Simulation summary

When Pb2Fe2OS2F2 (I4/mmm) is calculated with PBEsol (remark: without LO-TO splitting), the highest zone-center phonon is 541 cm⁻¹. When MgIn2SnO6 (R3) (+1% uniaxial strain parallel to [1-100]) is calculated with PBEsol (remark: without LO-TO splitting), the highest zone-center phonon is 608 cm⁻¹. When SrCa2S3 (P-3m1) is calculated with DD-RSH-CAM, the calculated band gap is 4.02 eV. When Sc3SeO2 (Immm) is calculated with HSE06, the formation energy is -2.24 eV per atom. We ran LDA on Rb3AgI2 (Immm) and found that its hole mass (harmonic mean over directions) is 1.621 m_e, its shear modulus (Hill average) is 5.49 GPa, its Young's modulus (Hill average) is 14.42 GPa, its Poisson's ratio (Hill average) is 0.314 and its longitudinal speed of sound in a polycrystal is 2.281 km/s. We ran r2SCAN on Sb3Ga2N4As (R3m) (lattice parameters set to In3Ga2N4As values) and found that its lowest optical phonon at the zone centre (negative if imaginary) is -86.52 cm⁻¹. When BePbSb2 (I-42d) (+2% biaxial strain in the (100) plane, other dimensions held) is calculated with PBEsol (remark: without LO-TO splitting), the highest zone-center phonon is 454 cm⁻¹. When ZrWFe2 (P4/mmm) is calculated with PET-OMat-S (machine-learned potential), the formation energy is 0.01 eV per atom. When ordered BaS0.25Se0.75 (Pmmm) is calculated with PBEsol (remark: without LO-TO splitting), the highest zone-center phonon is 181 cm⁻¹. When AgBiF4 (I41/amd) is calculated with MGGAC, the electron effective mass is 1.17 electron masses. When ordered Cd0.5Zn0.5SnAs2 (I-4) (under 4.5 GPa) is calculated with r2SCAN0, the calculated band gap is 1.69 eV. When Mg2Y2Au2AgZn (P-4m2) (on the lattice of Mg2Sc2Au2AgZn) is calculated with r2SCAN, the phonon-limited resistivity at 300 K is 23.2 μΩ cm.